Simulation summary

intermetallic AuSn (space group Fddd) by r²SCAN -> interband ε2 (0.5 eV) 110, interband ε2 (0.75 eV) 57, interband ε2 (1 eV) 39, interband ε2 (1.25 eV) 29, interband ε2 (1.5 eV) 23, interband ε2 (2 eV) 20
C₃H₁₁NO₇P₂Zn (space group P1̄) by r²SCAN+rVV10 -> energy above hull 112 meV/atom, cohesive energy 4.30 eV/atom, density 2.24 g/cm³
V₅S₄ (vanadium sulfide) (space group I4/m) by r²SCAN -> plasma frequency 1.78 eV, rms Fermi velocity 2.54 ×10⁵ m/s, resistivity times mean free path 40.6 ×10⁻¹⁶ Ω m², lowest plasma frequency 1.08 eV, highest plasma frequency 2.68 eV, resistivity times mean free path along best axis 19.0 ×10⁻¹⁶ Ω m²
intermetallic ScCo₄Zn (space group F4̄3m) by r²SCAN -> energy of formation -0.2 eV/atom
BaMgZnGe₂ (barium magnesium zinc germanide) (space group I4̄m2) by r²SCAN -> energy of formation -0.5 eV/atom
intermetallic CrRh₅Zn₄ (space group P4/mmm) by r²SCAN -> largest spin moment within a sphere 2.63 μB
intermetallic La₂PdAl₇ (space group I4₁md) by r²SCAN -> nearest neighbours (Pd–Al) 2.46 Å, nearest neighbours (Al–Al) 2.57 Å, nearest neighbours (La–Al) 3.23 Å
CoRhS₄ (cobalt rhodium sulfide) (space group P2₁/c) by r²SCAN -> shear modulus 78.1 GPa, Young's modulus 194 GPa, Poisson ratio 0.24, density 5.34 g/cm³, hydrostatic bulk modulus 125 GPa, universal anisotropy index 0.09
Ag₃F₈Si (space group C222) by r²SCAN -> plasma frequency 0.76 eV, rms Fermi velocity 0.93 ×10⁵ m/s, resistivity times mean free path 92.9 ×10⁻¹⁶ Ω m², lowest plasma frequency 0.19 eV, highest plasma frequency 1.08 eV, resistivity times mean free path along best axis 60.2 ×10⁻¹⁶ Ω m²
Ca₂RuZnN (calcium ruthenium zinc nitride) (space group P4/mmm) by r²SCAN -> field gradient Vzz (Ca) -4.32 ×10²¹ V/m², field gradient's asymmetry (Ca) 0.64, quadrupole coupling size (Ca) 4.26 MHz, highest NQR line (Ca) 0.874 MHz, field gradient Vzz (Ru) -19.9 ×10²¹ V/m², field gradient's asymmetry (Ru) 0.00
C₆H₆Cl₂FeN₂S₂ (space group C2/c) by HSE -> theoretical least direct gap 3.00 eV
Mg₁₄CoVO₁₆ (magnesium cobalt vanadium oxide) (space group Pmmm) by r²SCAN+U -> energy above hull 36 meV/atom, density 3.91 g/cm³
intermetallic EuRhIn (space group Pnma) by r²SCAN -> volume 23 Å³/atom
Gd₃AlVS₇ (gadolinium aluminum vanadium sulfide) (space group P6₃) by r²SCAN -> distance to the next valence band of its spin 0.26 eV
intermetallic Li₂MgPb (space group Fm3̄m) by r²SCAN -> colour CIELAB (L*) 87, colour CIELAB (a*) -8, colour CIELAB (b*) -2, colour CIELAB (C*) 8
RbYVCl₆ (rubidium yttrium vanadium chloride) (space group P3̄1c) by r²SCAN+U+rVV10 -> site moments (V) 2.50 μB